Calculated properties

Q: What does PBEsol give for polar orthorhombic (Pca21) ZrO2 with Ta on 3.12% of the cation sites and N on 1.56% of the anion sites (stress-free, one quasi-random Zr31TaO63N cell) (remark: not checked against measurements)?
A: The lattice constant a is 5.254 angstrom, the cell length b is 5.045 angstrom and the unit-cell dimension along the c axis is 5.069 angstrom.

Q: What does optB88-vdW//rev-vdW-DF2 give for MoBr$_{3}$ on Br/Mo(110) at an Br precoverage of 5.3 atoms/nm² (1.12 nm² cell) (remark: the same calculation in rev-vdW-DF2 missed its lab check on clean surfaces)?
A: The E$_{ads}$ (negative if bound) is -4.01 eV.

Task: estimate the DD-PBE0 on HSE06 geometries result for a N interstitial (N$_\text{i}$) in monoclinic zirconium oxide (charge +2, spin 1/2, about C1 symmetry, nucleus: O with 4 Zr at 2.10 to 2.27 Å, 2.46 Å from the atom with the most spin).
Answer: ¹⁷O hyperfine coupling (A$_{xx}$ + A$_{yy}$ + A$_{zz}$)/3 -12.4 MHz, anisotropic part b of the ¹⁷O hyperfine interaction (A∥ = a$_{iso}$ + 2b) -3.45 MHz, e²qQ/h for ¹⁷O -1.08 MHz and spin density integrated over the atom's Voronoi cell 0.019 electrons

Task: estimate the ωB97M-V//r²SCAN+rVV10 result for the reaction Hf* + 4 F* + Si(CH3)3(OCH3)(g) → Hf vacancy + HfF3(OCH3)(g) + SiF(CH3)3(g) at a top Hf atom (originally bonded to 6 F) on HfF$_{4}$(100) (1.52 nm² cell) (remark: r2SCAN+rVV10 missed its lab check on which materials etch).
Answer: overall ΔE per removed atom 3.50 eV

Task: estimate the ωB97M-V/SMD//B3LYP-D4 result for the 3rd TS of Si-O scission in SiO$_{2}$ wet etching (etchant H$_{3}$PO$_{4}$, water solvent, cluster model Si(OSiH$_{3}$)$_{2}$F-OSiH$_{3}$) (3 further explicit waters, etchant at 1 mol/L, associative path; at this point: Si-O breaks).
Answer: Wiberg bond order between the central Si and the leaving O 0.21, partial charge on the central Si from IAO population analysis 1.96 e and IAO charge on the leaving O -0.86 e

Task: estimate the rev-vdW-DF2 result for the reaction Rh(C2H4)2(Cp)* → Rh(C2H4)(Cp)* + C2H4* on Rh(111) precovered with 1.3 (Cp) per nm² (1.57 nm² cell).
Answer: Rh-C separation at the saddle point for the dissociating bond 3.37 angstrom, imaginary frequency of the transition state (magnitude, rigid slab) 32 cm⁻¹, Bader charge on the adsorbate in the transition state (net) -0.12 e and ΔZPE‡ (forward) -0.08 eV

Q: What does LC-ωPBE-D3(BJ)/SMD//B3LYP-D4 give for Si-H bond breaking in Si(OH)$_{2}$F-H (etch species: HF$_{2}$⁻, solvent: water) (3 further explicit waters, etchant at 1 mol/L, associative path) (remark: this method missed its lab check)?
A: The ΔG of the reactant complex vs. separated reactants (25 °C) is 9.6 kJ mol⁻¹, the G$_{rel}$ of the 1st TS (forming Si–F bond, 25 °C, zero at separated reactants) is 28.3 kJ mol⁻¹, the ΔG of the adduct intermediate with respect to the separate reactants at 25 °C is 9.0 kJ mol⁻¹, the ΔG$_{TS2}$ (Si-H breaking + H transfer, T = 25 °C, relative to the free reactants) is 63.9 kJ mol⁻¹ and the ΔG of the product complex vs. separated reactants (25 °C) is -88.3 kJ mol⁻¹.

Q: What does optB88-vdW//rev-vdW-DF2 give for the reaction Ti(CH3)Cl* → TiCl* + CH3* on Si-terminated C54-TiSi2(111) (remark: the same calculation in rev-vdW-DF2 missed its lab check)?
A: The activation energy (E$_{a}$) relative to the adsorbed reactant state is 0.09 eV.

Task: estimate the PW6B95-D3(BJ)//ωB97X-D3(BJ) (ωB97X-V for some structures) result for the gas-phase reaction of Mo(CO)5 with Si2H6 giving the oxidative-addition product Mo(SiH3)2(CO)5 (remark: the same calculation in ωB97M-V missed its lab check on activation energies).
Answer: ΔH‡ (298 K, singlet path, vs. separated reactants) -21.2 kJ mol⁻¹

Q: What does HSE06 on r²SCAN+rVV10 geometries give for a free-standing (100) film of 5 cation layers cut from body-centred tetragonal (P42/mnm) AlN (indexed on a 5.3 × 5.3 × 3.1 Å cell, bare) (remark: not checked against measurements; the k-mesh can miss a band edge)?
A: The IP (average of both sides) is 6.31 eV, the electron affinity averaged over both surfaces is 1.90 eV and the theoretical E$_{g}$ (counting any surface states) is 4.41 eV.

Task: estimate the r2SCAN result for interstitial hydrogen in amorphous gallium zinc oxide (Ga:Zn = 1:5) (charge 0, with H bonded to Zn at 1.71 Å, Zn at 1.75 Å, and 2.42 Å from the nearest O) (remark: a learned potential made the glass).
Answer: QTAIM charge of H -0.25 e

Q: What does HSE06 on r²SCAN geometries give for a Zn atom (bonded to 4 O; 3.46 Å from the defect) at an O vacancy holding one H (charge -1; as H on metal; the missing O was bonded to 1 In, 1 Ga and 2 Zn; nearest metals Ga at 1.9 Å, Zn at 2.0 Å, Zn at 2.3 Å, In at 2.9 Å and Zn at 3.5 Å) in a-InGaZnO (In:Ga:Zn = 1:3:6) (remark: such values missed their lab check; a learned potential made the glass; it may ionize in a larger cell; metals trap two of the electrons, and in HSE06 such forms are almost never as stable as charge +1)?
A: The ⁶⁷Zn quadrupole coupling constant (C_Q) is 20.0 MHz.

Task: estimate the B3LYP-D4/C-PCM with 12 explicit outer waters result for [Cu(C$_{7}$H$_{6}$N$_{2}$)(OH)(H$_{2}$O)$_{3}$]⁺ in aqueous solution (square pyramidal, doublet, ligand bound by 1 ring N, protonated at ring N; ligand, in any protonation state: benzimidazole).
Answer: average Cu–N(ring) bond length 1.988 angstrom, mean Cu–O(hydroxo) distance 1.924 angstrom, mean Cu–O(water) bond distance 2.169 angstrom, number of hydrogen bonds donated to outer-sphere water molecules 8 and total number of HBs accepted from the outer solvating waters 4

Q: What does ωB97M-V without VV10//ωB97X-D3(BJ) give for gaseous ZnMe(NEtMe) (name: (ethylmethylamido)(methyl)zinc)?
A: The molecular dipole moment is 0.24 D.

Q: What does r²SCAN-D4/SMD//B3LYP-D4 give for the aqueous oxidation of the Si-Si bond of Si(OH)-Si across the dimer of a nine-atom cage cut from Si(100) and capped with H (a cluster model of silicon) by HO2⁻ (3 further explicit waters, etchant at 1 mol/L, multistep oxidation) (remark: this method missed its lab check; the change with temperature is unreliable)?
A: The log10 of the per-bond transition state theory rate in s⁻¹ at 80 °C in 1 M etchant is 7.0.

Q: What does r2SCAN give for Si$_{3}$Ge (P-4m2) with a substitutional Al concentration of 2.5×10²⁰/cm³ (2.08% of Ge lattice sites) (ordered alloy, periodic array of neutral dopants, at the undoped r2SCAN lattice, no spin-orbit coupling) (remark: not checked against measurements)?
A: The VBM position above E$_{F}$ is 0.155 eV and the depth of the Fermi level below the CBM is 0.680 eV.

Task: estimate the PBEsol (partly with r²SCAN force constants) + T-matrix and Boltzmann transport result for Tl at a substitutional site (TlSi) in c-silicon (charge -1, no free-carrier scattering, 1e20 defects/cm³) (remark: the same calculation in r2SCAN missed its lab check on dopants that give free carriers).
Answer: phonon thermal conductivity at 200 K 65.5 W/mK, phonon thermal conductivity at 400 K 41.0 W/mK and phonon thermal conductivity at 600 K 30.0 W/mK

Task: estimate the ωB97M-V//ωB97X-D3(BJ) result for gaseous Rh(MeCp)(C4H6) (name: (butadiene)(methylcyclopentadienyl)rhodium) (remark: not checked against measurements).
Answer: VIE 7.19 eV and adiabatic ionization potential 6.66 eV

Q: What does r2SCAN give for a Ga–P defect pair (GaSi–PSi) in quartz (silicon dioxide) [P3$_{2}$21, trigonal] (charge 0) (remark: such values missed their lab check)?
A: The initial-state Si 2p core-level shift ΔE$_{B}$ with respect to the perfect crystal for the atom at 4.1 Å from the defect centre is -0.55 eV and the initial-state Si 2p core-level shift ΔE$_{B}$ with respect to the perfect crystal for the atom at 4.5 Å from the defect centre is 0.59 eV.

Task: estimate the LDA on PBEsol geometries result for random substitution of nitrogen by oxygen in ZrN (zirconium mononitride) [Fm$\bar{3}$m, cubic] (12.0 per 100 lattice sites, or 24% of the N sites).
Answer: N(E$_{F}$) 0.33 states/(eV atom)

Task: estimate the r²SCAN + Boltzmann transport result for Au2InGa2 [P63/mmc] (remark: this method missed its lab check).
Answer: electron-phonon resistivity at 295 K along [100] 9.45 μΩ cm, c-axis phonon-limited resistivity at 295 K 21.7 μΩ cm and phonon-limited electrical resistivity at 295 K, averaged over directions 11.6 μΩ cm

Q: What does PBE0-D3(BJ)//ωB97X-D3(BJ) give for the splitting of a free SnCl$_{4}$(NH$_{3}$) molecule into neutral SnCl$_{3}$(NH$_{3}$) and Cl fragments (remark: not checked against measurements)?
A: The bond dissociation energy (BDE) at 0 K is 3.32 eV.

Task: estimate the CCSD(T)//ωB97X-D3(BJ) result for gaseous TaH2 (name: tantalum dihydride) (remark: not checked against measurements; a ground state's spin is unsure).
Answer: VIE 7.44 eV, adiabatic ionization potential 7.35 eV and adiabatic electron affinity E$_{ea}$ 1.06 eV

Q: What does transition-state theory on PBE0-D3(BJ) with Lindemann falloff give for the gas-phase reaction Si(CH3)3(N(CH3)2) → Si(CH2)(CH3)(N(CH3)2) + CH4 (remark: the same calculation in ωB97M-V missed its lab check on main-group rates)?
A: The log10 of the rate constant in s⁻¹ at 300 °C in 100 Pa of N$_{2}$ is -17.2.

Q: What does B3LYP-D4/C-PCM give for the TS3 structure on the aqueous-phase pathway for Si–N scission of Si(OH)$_{3}$-NHBH$_{2}$ (a molecular model of SiBN) by the HF$_{2}$⁻ anion (3 further explicit waters, etchant at 1 mol/L, associative path; at this point: Si-N breaks)?
A: The interatomic distance r(Si-N) for the bond to the departing group is 2.352 angstrom and the abs(ν$_{imag}$) is 213 cm⁻¹.

Task: estimate the ωB97X-D3(BJ) result for the formation of RhH$_{2}$(acac)(cod) from Rh(acac)(cod) and H$_{2}$ by gas-phase oxidative addition (acac: acetylacetonate, cod: 1,5-cyclooctadiene).
Answer: Hirshfeld charge of Rh in the first reactant 0.34 e, bond length r(H–H) for the reacting bond of reactant 2 0.76 angstrom and order of the reacting hydrogen-hydrogen bond in the second reactant from Mayer analysis 1.00

Q: What does r²SCAN+rVV10 give for a free-standing (010) slab of polar orthorhombic (Pca21) Hf$_{0.5}$Zr$_{0.5}$O$_{2}$ with 3 cation layers (polar axis c, Hf and Zr in alternate planes, bare) (remark: not checked against measurements; it may have no barrier to the lower form; only metastable)?
A: The mean Bader charge of the cations in cation layer 1 from the higher-vacuum-level face is 2.57 e, the mean Bader charge of the cations in cation layer 2 from the higher-vacuum-level face is 2.65 e and the mean Bader charge of the cations in cation layer 3 from the higher-vacuum-level face is 2.57 e.

Q: What does RPBE give for S at the Σ11 (113)[1-10] symmetric tilt grain boundary in fcc Ir (one solute atom per 0.86 nm²) (remark: only its sign in r2SCAN was checked against measurements)?
A: The change in ideal work of separation per segregant atom, Rice-Wang thermodynamic model, segregant at its most favourable site on either fracture surface (negative if embrittling) is -3.83 eV.

Task: estimate the r²SCAN-D4//ωB97X-D3(BJ) result for gaseous CF3CH2CHF2 (name: 1,1,1,3,3-pentafluoropropane) (remark: the ion is at best metastable).
Answer: adiabatic ionization potential 11.60 eV

Q: What does LAK on r²SCAN geometries give for an O atom (bonded to 2 In and 1 Ga; 2.92 Å from the defect) at an O vacancy holding one H (charge +1; as H on metal; the missing O was bonded to 2 In and 1 Ga; nearest metals In at 1.9 Å, In at 2.1 Å, Ga at 2.6 Å, Ga at 3.1 Å and Ga at 3.3 Å) in In-Ga-O in the amorphous phase (In:Ga at. ratio 2:1) (remark: such values missed their lab check; a learned potential made the glass)?
A: The ¹⁷O quadrupolar coupling constant C_Q is 4.96 MHz.

Q: What does RPBE//rev-vdW-DF2 give for the step in which adsorbed BH$_{3}$ and adsorbed Cl react to give adsorbed BH$_{2}$ and adsorbed HCl on Ni(111) (remark: probably too high; only an estimate, as no saddle converged)?
A: The energy barrier measured from the isolated adsorbed reactants is 1.47 eV.

Task: estimate the r2SCAN result for a Zn atom (bonded to 4 O; 3.60 Å from the defect) at an O vacancy (charge 0; the missing O was bonded to 2 Ga and 1 Zn; nearest metals Ga at 1.4 Å, Ga at 1.6 Å, Zn at 1.7 Å, Ga at 3.1 Å and Ga at 3.5 Å) in amorphous In-Ga-Zn oxide (In:Ga:Zn = 1:1:4) (remark: such values missed their lab check; a learned potential made the glass).
Answer: ⁶⁷Zn quadrupole coupling constant (C_Q) -13.7 MHz and EFG asymmetry parameter η 0.30